DFT-r2SCAN run on Au3Pd4 (Immm) finished: ε_2 at 3 eV excluding the intraband (Drude) term = 11, ε_2 at 5 eV excluding the intraband (Drude) term = 5.0
DFT-r2SCAN run on CuIrRhTi (Pmmm) finished: ε_2 at 3 eV excluding the intraband (Drude) term = 27, ε_2 at 5 eV excluding the intraband (Drude) term = 8.1
DFT-r2SCAN run on Pt3LaAs (P4/nmm) finished: ε_2 at 3 eV excluding the intraband (Drude) term = 11, ε_2 at 5 eV excluding the intraband (Drude) term = 7.7
DFT-r2SCAN run on PtZr2P (P21/m) finished: ε_2 at 3 eV excluding the intraband (Drude) term = 16, ε_2 at 5 eV excluding the intraband (Drude) term = 11
r²SCAN+rVV10 run on Bi2PtPdBa (P21/m) finished: ε_2 at 0.5 eV excluding the intraband (Drude) term = 69, ε_2 at 0.75 eV excluding the intraband (Drude) term = 41, ε_2 at 1 eV excluding the intraband (Drude) term = 26, ε_2 at 1.25 eV excluding the intraband (Drude) term = 17, ε_2 at 1.5 eV excluding the intraband (Drude) term = 13, ε_2 at 2 eV excluding the intraband (Drude) term = 12
DFT-r2SCAN run on In4PdRhBa2 (Amm2) finished: ε_2 at 3 eV excluding the intraband (Drude) term = 11, ε_2 at 5 eV excluding the intraband (Drude) term = 4.4
DFT-r2SCAN run on Ba2Au4InGa3 (P-4m2) finished: ε_2 at 3 eV excluding the intraband (Drude) term = 5.9, ε_2 at 5 eV excluding the intraband (Drude) term = 6.3
DFT-r2SCAN run on CuCaSrGe3 (Fmmm) finished: ε_2 at 0.5 eV excluding the intraband (Drude) term = 16, ε_2 at 0.75 eV excluding the intraband (Drude) term = 17, ε_2 at 1 eV excluding the intraband (Drude) term = 14, ε_2 at 1.25 eV excluding the intraband (Drude) term = 10, ε_2 at 1.5 eV excluding the intraband (Drude) term = 11, ε_2 at 2 eV excluding the intraband (Drude) term = 18
DFT-r2SCAN run on Ni3AlB (P63/mmc) finished: ε_2 at 3 eV excluding the intraband (Drude) term = 9.9, ε_2 at 5 eV excluding the intraband (Drude) term = 7.2
DFT-r2SCAN run on Au5Pd3 (Cmmm) finished: ε_2 at 0.5 eV excluding the intraband (Drude) term = 16, ε_2 at 0.75 eV excluding the intraband (Drude) term = 19, ε_2 at 1 eV excluding the intraband (Drude) term = 22, ε_2 at 1.25 eV excluding the intraband (Drude) term = 21, ε_2 at 1.5 eV excluding the intraband (Drude) term = 19, ε_2 at 2 eV excluding the intraband (Drude) term = 15
DFT-r2SCAN run on Al2Ni (I4/mcm) finished: ε_2 at 3 eV excluding the intraband (Drude) term = 14, ε_2 at 5 eV excluding the intraband (Drude) term = 8.0
DFT-r2SCAN run on Ag2ZrIn (Fm-3m) finished: ε_2 at 0.5 eV excluding the intraband (Drude) term = 2.4, ε_2 at 0.75 eV excluding the intraband (Drude) term = 7.7, ε_2 at 1 eV excluding the intraband (Drude) term = 13, ε_2 at 1.25 eV excluding the intraband (Drude) term = 16, ε_2 at 1.5 eV excluding the intraband (Drude) term = 18, ε_2 at 2 eV excluding the intraband (Drude) term = 13